Simulation summary

Task: estimate the optB88-vdW//r²SCAN+rVV10 result for the reaction O-H* + HfCp(NMe2)3 → O-Hf(C5H5)(NMe2)2* + HNMe2 (HfCp(NMe2)3 = (cyclopentadienyl)tris(dimethylamido)hafnium) at a full inhibitor layer of acetic acid (bound by AcOH + OH* → C2H3O2* + H2O; 3.4 per nm²), less one molecule per cell, on a-SiO$_{2}$ (4.1 OH/nm²) (lateral cell area: 1.45 nm²) (remark: not checked against measurements; from a constrained structure, not a true saddle; one patch of a glass that a learned potential made; the slab has a lower form).
Answer: ΔE$_{TS}$ (vs. separated reactants) -0.77 eV, E$_{TS}$ − E$_{IS}$, with the adsorbed state as initial state (IS) 0.44 eV and ΔE$_{TS}$ = E$_{TS}$(with inhibitor) − E$_{TS}$(without inhibitor), best site on each surface 1.13 eV

Q: What does r²SCAN+rVV10 give for the reaction O-[C3H9Si]* + AlMe2(OiPr) → O-AlMe(OiPr)* + [C3H9Si]Me (AlMe2(OiPr) = isopropoxodimethylaluminium) at a full inhibitor layer of (dimethylamino)trimethylsilane (bound by SiMe3(NMe2) + H* → SiC3H9* + C2H7N; 2.7 per nm²) on a-Al$_{2}$O$_{3}$ (7.2 OH/nm²) (lateral cell area: 1.11 nm²) (remark: not checked against measurements; one patch of a glass that a learned potential made; the slab has a lower form)?
A: The ΔE$_{TS}$ (vs. separated reactants) is 0.14 eV, the E$_{TS}$ − E$_{IS}$, with the adsorbed state as initial state (IS) is 1.47 eV, the ΔE$_{r}$ for forming the adsorbed products from the non-interacting reactants is -0.76 eV and the E(separated products) − E(separated reactants) is -0.48 eV.

Q: What does r²SCAN+rVV10 give for the reaction O-H* + TiCl4 → O-TiCl3* + HCl at a full inhibitor layer of aniline (bound by aniline + OH* → C6H6N* + H2O; 2.7 per nm²) on a-TiO$_{2}$ (4.1 OH/nm²) (lateral cell area: 1.46 nm²) (remark: not checked against measurements; one patch of a glass that a learned potential made)?
A: The ΔE$_{TS}$ (vs. separated reactants) is -1.04 eV, the E$_{TS}$ − E$_{IS}$, with the adsorbed state as initial state (IS) is 0.84 eV, the ΔE$_{TS}$ = E$_{TS}$(with inhibitor) − E$_{TS}$(without inhibitor), best site on each surface is 0.04 eV, the ΔE$_{r}$ for forming the adsorbed products from the non-interacting reactants is -1.04 eV and the E(separated products) − E(separated reactants) is -0.70 eV.

Q: What does r²SCAN+rVV10 give for the reaction RuCpEt(CO)2 → C9H9O2Ru* + H* (by C-H scission; RuCpEt(CO)2 = dicarbonyl(cyclopentadienyl)(ethyl)ruthenium) at a full inhibitor layer of acetylacetone (enol) (bound by Hacac → C5H7O2* + ½ H2; 2.5 per nm²) on clean (0001) surface of ruthenium (lateral cell area: 1.57 nm²) (remark: not checked against measurements; the inhibitors move aside, over an unknown barrier)?
A: The ΔE$_{TS}$ (vs. separated reactants) is 0.65 eV, the E$_{TS}$ − E$_{IS}$, with the adsorbed state as initial state (IS) is 1.46 eV, the ΔE$_{TS}$ = E$_{TS}$(with inhibitor) − E$_{TS}$(without inhibitor), best site on each surface is 3.69 eV and the ΔE$_{r}$ for forming the adsorbed products from the non-interacting reactants is -0.01 eV.

Task: estimate the optB88-vdW//r²SCAN+rVV10 result for the reaction Ru(tmm)(CO)3 → C7H5O3Ru* + H* (by C-H scission; Ru(tmm)(CO)3 = tricarbonyl(trimethylenemethane)ruthenium) at a full inhibitor layer of butanal (bound by butanal → C4H7O* + ½ H2; 4.0 per nm²), less one molecule per cell, on clean (110) surface of tungsten (lateral cell area: 1.48 nm²) (remark: not checked against measurements; the inhibitors move aside, over an unknown barrier; the top may be a constrained point on the way into the layer).
Answer: ΔE$_{TS}$ (vs. separated reactants) 0.44 eV and ΔE$_{TS}$ = E$_{TS}$(with inhibitor) − E$_{TS}$(without inhibitor), best site on each surface 5.02 eV

Q: What does rev-vdW-DF2//r²SCAN+rVV10 give for the reaction HfCp(NMe2)3 → C11H22HfN3* + H* (by C-H scission; HfCp(NMe2)3 = (cyclopentadienyl)tris(dimethylamido)hafnium) at a full inhibitor layer of 1-octanethiol (bound by OctSH → C8H17S* + ½ H2; 6.1 per nm²) on clean (111) surface of copper (lateral cell area: 1.48 nm²) (remark: not checked against measurements; a structure isn't fully relaxed; a surface atom is drawn up, over an unknown barrier; from a constrained structure, not a true saddle; its electronic state is in doubt)?
A: The ΔE$_{TS}$ (vs. separated reactants) is 4.15 eV, the E$_{TS}$ − E$_{IS}$, with the adsorbed state as initial state (IS) is 4.61 eV and the ΔE$_{TS}$ = E$_{TS}$(with inhibitor) − E$_{TS}$(without inhibitor), best site on each surface is 4.49 eV.

Q: What does rev-vdW-DF2//r²SCAN+rVV10 give for the reaction MoCl5 → MoCl5* (between the inhibitors) at a full inhibitor layer of 1-hexyne (bound by BuCCH → C6H9* + ½ H2; 5.6 per nm²) on bare TiN(100) (1.78 nm² cell) (remark: not checked against measurements; the inhibitors move aside, over an unknown barrier; the top may be a constrained point on the way into the layer)?
A: The ΔE$_{TS}$ (vs. separated reactants) is 0.23 eV.

Q: What does r²SCAN+rVV10 give for the reaction O-H* + MoF6 → O-MoF5* + HF on β-Si$_{3}$N$_{4}$(0001) surface terminated with 6.0 OH nm⁻² and 6.0 NH nm⁻² (lateral cell area: 1.50 nm²) (remark: this method missed its lab check on barriers; the slab has a lower form)?
A: The ΔE$_{TS}$ (vs. separated reactants) is 0.35 eV.